{"formula": "InGaZnO₄ (amorphous, low density, 4.75 g/cm³)", "case": "O atom (bonded to 1 In, 1 Ga and 1 Zn; 3.54 Å from the defect) at interstitial H (charge -1; as a hydroxyl; nearest metals Ga at 2.3 Å, In at 2.6 Å, Zn at 3.0 Å, Ga at 3.1 Å and In at 3.1 Å)", "xc": "LAK on r2SCAN geometries", "remark": "such values missed their lab check; a learned potential made the glass; metals trap two of the electrons, and in HSE06 such forms are almost never as stable as charge +1", "¹⁷O QCC (C_Q) [MHz]": 4.44}
{"formula": "step in which adsorbed WOF₄ and adsorbed SiH₃ react to give adsorbed WOF₃ and adsorbed SiH₃F on Si-terminated tetragonal WSi₂(112)", "xc": "RPBE//rev-vdW-DF2", "remark": "this method puts whole depositions too far uphill", "ΔE of reaction with adsorbates at infinite separation [eV]": -0.63}
{"formula": "GaP", "case": "V_Ga-mediated Al_Ga diffusion, path: the lowest for long-range travel, charge -3", "xc": "DFT-HSE06", "remark": "not checked against measurements", "migration barrier E_m [eV]": 2.07}
{"formula": "Ga-adatom-stabilized clean GaN(0001)-(2×2) surface", "case": "neutral Be atom on Ga's site, 1.05 nm² cell", "xc": "RPBE//r2SCAN+rVV10", "remark": "r2SCAN+rVV10 missed its lab check; the polar slab has an unscreened field", "segregation energy from the fifth atomic layer to an adatom's place (negative if favourable) [eV]": 1.94, "segregation energy from the fifth atomic layer to the top atomic layer (a threefold site) (negative if favourable) [eV]": -0.79, "segregation energy from the fifth to the third atomic layer (negative if favorable) [eV]": -0.21}
{"formula": "clean tungsten (110) surface", "case": "reaction [C2H5O]* + Hf(NMe2)4 → NMe2* + [C2H5O]Hf(NMe2)3 (Hf(NMe2)4 = tetrakis(dimethylamido)hafnium) at a full inhibitor layer of ethanol (bound by EtOH → C2H5O* + ½ H2; 6.7 per nm²), 1.48 nm² cell, gas at 10 Pa", "xc": "transition-state theory on rev-vdW-DF2//r2SCAN+rVV10", "remark": "not checked against measurements; an inhibitor lifts off the surface, over an unknown barrier; an unconfirmed saddle; with estimated vibrations", "lg(k/s⁻¹) for the reaction starting from the adsorbed state, 250 °C": -15.3}
{"formula": "reaction SiH₂* → SiH* + H* on Ru/Si-terminated CsCl-type RuSi(110)", "xc": "rev-vdW-DF2", "remark": "this method missed its lab check", "E_a from the adsorbed reactant [eV]": 0.44}
{"formula": "gas-phase dissociation Al(SiMe3)Cl2⁺ → Al(SiMe3)Cl + Cl⁺", "xc": "ωB97M-V//ωB97X-D3(BJ)", "remark": "not checked against measurements", "energy change on dissociation at 0 K [eV]": 9.47}
{"formula": "adsorbed HCHO on the Si₀.₅Ge₀.₅(100)-2×1 surface with singly H-terminated dimers (one H per dimer atom)", "case": "coverage 0.82 per nm², reacted: CH3O (with H from the surface, on Si)", "xc": "rev-vdW-DF2//r2SCAN+rVV10", "remark": "not checked against measurements; one random arrangement of the alloy; other products may be lower", "reactive adsorption energy E_ads vs. gas-phase adsorbate (more negative = stronger binding) [eV]": -1.94}
{"formula": "pair of neutral Be and Pb atoms in vacuum", "case": "lowest electronic state found, relative to the separate atoms", "xc": "scalar-relativistic Hartree-Fock", "remark": "not checked against measurements", "E_int at R = 0.45 Å [eV]": 760.2, "E_int at R = 0.5 Å [eV]": 567.9, "E_int at R = 0.6 Å [eV]": 338.4, "E_int at R = 0.7 Å [eV]": 205.9}
{"formula": "B3-type Al₀.₆₇Sc₀.₃₃N with cation-site occupancies of 2.08% Mg and 2.08% Ti", "case": "stress-free, one quasi-random Al30Sc16TiMgN48 cell", "xc": "DFT (LDA)", "remark": "the same calculation in HSE06 missed its lab check", "computed bandgap (counting any defect levels) [eV]": 2.54}
{"formula": "ZnO", "case": "H interstitial adjacent to a Zn-site vacancy, charge 0, spin 1/2, about C1 symmetry, nucleus: O with 4 Zn at 1.95 to 1.99 Å, 3.02 Å from the atom with the most spin", "xc": "PBEsol on HSE06 geometries", "¹⁷O Fermi contact term [MHz]": -1.38, "anisotropic ¹⁷O hyperfine coupling constant b (A∥ = a + 2b) [MHz]": -6.92, "¹⁷O quadrupole coupling constant [MHz]": -0.56, "spin-up minus spin-down electron count in the atom's Voronoi cell [electrons]": 0.041}
{"formula": "polar orthorhombic (Pca21) HfO2 with Fe on 12.5% of the cation sites and compensating vacancies on 3.12% of the O sites", "case": "stress-free, one quasi-random Hf28Fe4O62 cell, single domain, axis 1 the long one and 3 along the polarization as counted from fluorite", "xc": "DFT-r2SCAN", "remark": "not checked against measurements", "elastic tensor component C11 [GPa]": 303, "elastic tensor component C22 [GPa]": 366, "elastic tensor component C33 [GPa]": 368, "elastic tensor component C23 [GPa]": 121, "elastic tensor component C13 [GPa]": 81, "elastic tensor component C12 [GPa]": 114}
{"formula": "vanadium on W's site beside O on Se's site in free-standing monolayer 2H-WSe2", "xc": "rev-vdW-DF2", "remark": "a lower bound, as the guest's own compounds aren't counted; not checked against measurements", "neutral-state formation energy ΔH_f (W-rich limit, V in equilibrium with bcc V and O with O₂ gas) [eV]": -2.87, "neutral-state formation energy ΔH_f (Se-rich limit, V in equilibrium with bcc V and O with O₂ gas) [eV]": -3.61}
{"formula": "gas-phase dissociative ionization e⁻ + GeF4(thf) → GeF3(thf)⁺ + F + 2 e⁻", "case": "thf: tetrahydrofuran", "xc": "ωB97M-V//ωB97X-D3(BJ)", "remark": "not checked against measurements", "thermochemical threshold at 0 K [eV]": 11.91}
{"formula": "gas-phase dissociative ionization e⁻ + Si(OMe)3(OEt) → Si(OMe)2(OEt)⁺ + OCH3 + 2 e⁻", "xc": "r2SCAN-D4//ωB97X-D3(BJ)", "remark": "not checked against measurements", "thermochemical threshold at 0 K [eV]": 11.07}
{"formula": "amorphous mixed oxide of indium, gallium and zinc in the atomic proportions 2:1:2", "case": "In atom (neighbours O at 2.03, 2.04, 2.07 and 2.08 Å; nearest metal Ga at 3.01 Å; 2.4 Å from the defect) at an O vacancy (charge +2; the missing O was bonded to 2 In and 1 Zn; nearest metals In at 2.3 Å, In at 2.4 Å, Zn at 2.8 Å, In at 2.8 Å and In at 3.1 Å)", "xc": "HSE06 ΔSCF on r2SCAN geometries", "remark": "not checked against measurements; a learned potential made the glass; without the cell's charged background, about 0.2 eV higher per unit of positive charge", "In 3d core-level shift (CLS) from the mean In binding energy in the pristine film [eV]": 0.42}
{"formula": "gaseous CH3CHNC(N(CH3)2)NCH(CH3)2", "xc": "ωB97M-V//ωB97X-D3(BJ)", "remark": "not checked against measurements", "adiabatic IP [eV]": 7.31}
{"formula": "rutile GeO2", "sg": "P42/mnm", "case": "interstitial F", "xc": "DFT-HSE06", "remark": "a lower state may be missing; the host's gap may be too narrow; this method missed its lab check", "trap level E_t − E_v (+/-) [eV]": 2.53, "trap depth E_c − E_t (+/-) [eV]": 1.27}
{"formula": "β-Si₃N₄(0001) with 1.3 HF/nm² adsorbed on a surface initially bearing 6.0 F/nm² and 6.0 NH/nm²", "case": "1.50 nm² cell", "xc": "rev-vdW-DF2//r2SCAN+rVV10", "remark": "a rebuilt layer, which a real surface needn't reach", "shift of the vacuum level from the unmodified surface, relative to the potential deep in the slab [eV]": 0.07}
{"formula": "amorphous mixed oxide of indium, gallium and zinc in the atomic proportions 1:1:4", "case": "O atom (bonded to 1 In and 3 Zn; 3.39 Å from the defect) at an O vacancy holding one H (charge -1; as H on metal; the missing O was bonded to 1 Ga and 2 Zn; nearest metals Zn at 1.6 Å, Zn at 1.7 Å, Zn at 2.1 Å, Zn at 2.2 Å and Zn at 3.3 Å)", "xc": "HSE06 on r2SCAN geometries", "remark": "such values missed their lab check; a learned potential made the glass; it may ionize in a larger cell; metals trap two of the electrons, and in HSE06 such forms are almost never as stable as charge +1; includes a lasting rearrangement of the glass", "¹⁷O QCC (C_Q) [MHz]": -3.26}
{"formula": "monoclinic HfO₂", "sg": "#14", "case": "Fe dopant on a Hf site, charge -1, 5 unpaired electrons, no free-carrier scattering, 1e20 defects/cm³", "xc": "HSE06 (partly with r2SCAN force constants) + T-matrix and Boltzmann transport", "remark": "the same calculation in r2SCAN missed its lab check on dopants that give free carriers; the defect's scattering is probably a little low; leaves out scattering by the defect's spin or reorientation; the host's anharmonic force constants fit less well than usual", "average phonon-defect scattering rate at 1.5 THz due to force-constant changes only [ns⁻¹]": 8.0, "average phonon-defect scattering rate at 2 THz due to force-constant changes only [ns⁻¹]": 79, "average phonon-defect scattering rate at 3 THz due to force-constant changes only [ns⁻¹]": 66, "average phonon-defect scattering rate at 4 THz due to force-constant changes only [ns⁻¹]": 46, "average phonon-defect scattering rate at 6 THz due to force-constant changes only [ns⁻¹]": 55, "average phonon-defect scattering rate at 8 THz due to force-constant changes only [ns⁻¹]": 59}
{"formula": "rutile phase of TiO₂", "case": "(110) film clamped to the lattice of MoO2, space group Imma", "xc": "r2SCAN+rVV10", "remark": "not checked against measurements", "average bond length at the Ti sites [Å]": 1.918, "length of the shortest bond to any titanium atom [Å]": 1.814, "effective coordination number of Ti": 5.4, "max. Ti displacement from ideal site [Å]": 0.25, "max. O displacement from ideal site [Å]": 0.03}
{"formula": "gas-phase dissociative ionization e⁻ + Co(C2Me2)(CO)(NO) → Co(C2Me2)(CO)⁺ + NO + 2 e⁻", "case": "C2Me2: 2-butyne", "xc": "r2SCAN-D4//ωB97X-D3(BJ)", "remark": "not checked against measurements", "thermochemical threshold at 0 K [eV]": 9.32}
{"formula": "ferroelectric orthorhombic (Pca2_1) Hf₀.₅Zr₀.₅O₂(111) sandwiched between short-circuited Si-terminated CoSi₂(111) electrodes", "case": "6 cation planes thick, ordered alloy, fluorite-type CoSi2 strained to fit the film, abrupt single-domain model, polarization counted from cubic fluorite", "xc": "r2SCAN+rVV10", "remark": "not checked against measurements", "zero-field P_z of the mid-film structure (cubic fluorite reference) [μC/cm2]": 32.5, "electric flux density at the center of the film [μC/cm2]": 32.5, "through-thickness strain in the middle of the film relative to bulk strained to the same in-plane lattice [%]": 0.1, "mean out-of-plane polar shift between the cation and anion sublattices in the bulk [Å]": 0.17}
{"formula": "the reaction NH3* → NH2* + H* on N/Ti-terminated TiN(100)", "xc": "rev-vdW-DF2", "breaking N-H bond distance at the TS [Å]": 1.51, "magnitude of the imaginary frequency at the transition state in the rigid-slab approximation [cm⁻¹]": 634, "net adsorbate charge at the transition state from Bader analysis [e]": -0.13, "zero-point vibrational energy correction to the forward reaction barrier [eV]": -0.17}
{"formula": "clean (111) surface of platinum", "case": "one impact of a neutral 6.8 eV Xe atom, incident at 45° from the normal, on a line that passes 1.72 Å from Pt at the top and 1.99 Å from Pt at the top, slab at 0 K, depths below the host's highest atom, negative above it", "xc": "r2SCAN molecular dynamics", "remark": "one trajectory, not a mean", "potential energy gain after 1.3 fs [eV]": -0.06, "potential energy gain after 24 fs [eV]": -0.10, "potential energy gain after 44.4 fs [eV]": -0.11, "potential energy gain after 64.9 fs [eV]": 0.00, "potential energy gain after 85.7 fs [eV]": 0.51, "potential energy gain after 108.5 fs [eV]": 2.13}
{"formula": "a free-standing (110) film of 7 cation layers cut from cubic (Fm-3m) ZrO2", "case": "bare, held to its symmetry", "xc": "r2SCAN on r2SCAN+rVV10 geometries", "remark": "not checked against measurements", "relative energy of the parent bulk polymorph, referenced to bulk monoclinic P21/c [meV per cation]": 167.6}
{"formula": "Mo(110) slab with a p(2×1) array of O adatoms in threefold-coordinated hollows (½ monolayer)", "case": "N atom (bonded to 4 Mo of the surface) of adsorbed atomic N, coverage 0.89 per nm²", "xc": "RPBE ΔSCF on r2SCAN+rVV10 geometries", "binding energy of the N 1s photoemission line (zero at the Fermi level, calibrated using one measured line) [eV]": 397.01}
{"formula": "Mo2CoB2", "sg": "Immm", "xc": "DFT-PBEsol", "remark": "not checked against measurements", "G/A (ballistic) across (001) [×10¹⁵ S/m²]": 0.585, "G/A (ballistic) across (100) [×10¹⁵ S/m²]": 0.717, "G/A (ballistic) across (010) [×10¹⁵ S/m²]": 0.798, "G/A (ballistic) across (110) [×10¹⁵ S/m²]": 0.739, "G/A (ballistic) across (101) [×10¹⁵ S/m²]": 0.702, "G/A (ballistic) across (011) [×10¹⁵ S/m²]": 0.750}
{"formula": "the gas-phase reaction GaH2(OiPr) → GaH(OiPr) + H", "xc": "r2SCAN-D4//PBE0-D3(BJ)", "remark": "not checked against measurements", "DH_298 (bond dissociation enthalpy) [kJ/mol]": 320.0}
{"formula": "free-standing TiO₂(101) thin film (rutile, P42/mnm, 6 cation layers)", "case": "bare", "xc": "HSE06 on r2SCAN+rVV10 geometries", "remark": "not checked against measurements", "E_surf (mean of both faces) [J m-2]": 1.12, "vacuum-level difference ΔE_vac between the two sides (absolute value) [eV]": 0.01}
{"formula": "elementary step cyclo[C(CH₂CH₃)(SiH₂)CHCHCHCH]* → cyclo[C(CH₂CH₃)(SiH)CHCHCHCH]* + H* on the Ni/Si-terminated NiSi(111) surface", "xc": "optB88-vdW//rev-vdW-DF2", "remark": "not checked against measurements; the surface itself rearranges", "ΔE of reaction with adsorbates at infinite separation [eV]": -0.71}